When FeLaSi2 (Cmcm, #63) is calculated with r2SCAN, the incompressibility is 96 GPa.
We ran r2SCAN on the BaCO3 (112) surface (Cmcm, #63) and found that its E_surf is 0.4 J/m2.
We ran r2SCAN+U on AuCrCuO5 (I4/mmm, #139) and found that its maximum atomic magnetic moment μ_max is 0.81 μ_B and its magnetization is 0.00 T.
When GaPt3Ru3 (R-3m, #166) is calculated with r2SCAN, the average volume per atom is 14 Å^3/atom.
When La2O6TbTi (P-62m, #189) is calculated with r2SCAN+U (remark: 4f moments left out), the maximum atomic magnetic moment μ_max is 0.11 μ_B.
We ran r2SCAN on Al2CuS4 (Fd-3m, #227) (remark: the magnetic order is undecided) and found that its magnetic moment is 0.0 μB per atom.
When Mn2Rh2S5 (Pbcn) is calculated with r2SCAN+rVV10, the magnetic moment is 0.0 μB per atom.
We ran r2SCAN on CCr2V (Cmcm, #63) and found that its formation energy is -0.1 eV per atom.
We ran r2SCAN on CuO3Zn3 (Cmc21, #36) and found that its density is 6.10 g/cm³, its formation energy ΔEcp relative to the most competing phases is 53 meV/atom, its cohesive energy of the solid is 3.75 eV per atom and its Fermi-level density of states is 0.06 per eV per atom.
When FeO5PZn (C2/c, #15) is calculated with r2SCAN+U, the magnetic moment is 0.0 μB per atom.
When GaIrMn4 (Amm2, #38) is calculated with r2SCAN, the density is 9.50 g/cm³, the formation energy ΔEcp relative to the most competing phases is 5 meV/atom, the cohesive energy of the solid is 4.13 eV per atom and the Fermi-level density of states is 0.55 per eV per atom.
When CCrMoTa (P4/nmm, #129) is calculated with r2SCAN, the formation energy is 0.0 eV per atom.
We ran r2SCAN on O5Sc2Sr2 (P-3m1, #164) and found that its density is 4.76 g/cm³, its formation energy ΔEcp relative to the most competing phases is 156 meV/atom and its cohesive energy of the solid is 6.21 eV per atom.
When ScCr2Co (F-43m) is calculated with r2SCAN, the formation energy is 0.1 eV per atom.
We ran an optimally tuned hybrid with spin-orbit coupling on pyrite-type P2Pt (Pa-3, #205) and found that its calculated bandgap is 1.5 eV.
When Cu2FO2Rh (P21/m, #11) is calculated with r2SCAN, the formation energy is -0.9 eV per atom.
We ran r2SCAN on the F8Mg3Na2 (100) surface (C2/m, #12) and found that its E_surf is 0.4 J/m2.
We ran r2SCAN+U on IrMn2O6 (P321, #150) and found that its maximum atomic magnetic moment μ_max is 3.36 μ_B, its magnetization is 0.64 T, its unsigned degree of spin polarisation at EF is 100 % and its E(lowest non-FM order) − E(FM) is 73 meV per magnetic atom.
We ran r2SCAN+U on O4TcTi (P-421m, #113) and found that its magnetic moment is 0.0 μB per atom.
When Bi3Mg6Sb (R-3, #148) is calculated with HSE06, the calculated smallest direct gap is 0.93 eV.
When N4Ti3Zr (Pm-3m, #221) is calculated with r2SCAN, the formation energy is -1.9 eV per atom.
We ran r2SCAN on MgSi (P21/m, #11) and found that its density is 2.30 g/cm³, its formation energy ΔEcp relative to the most competing phases is 120 meV/atom, its cohesive energy of the solid is 3.22 eV per atom and its Fermi-level density of states is 0.21 per eV per atom.
When BeCrO3 (Pmn21) (compare: mixture) is calculated with RPBE against the same mixture relaxed again, the RPBE reaction energy for formation from the competing phases is 32 meV/atom.
We ran r2SCAN on Mg4O5V (R-3m, #166) and found that its density is 4.04 g/cm³, its formation energy ΔEcp relative to the most competing phases is 7 meV/atom and its cohesive energy of the solid is 5.40 eV per atom.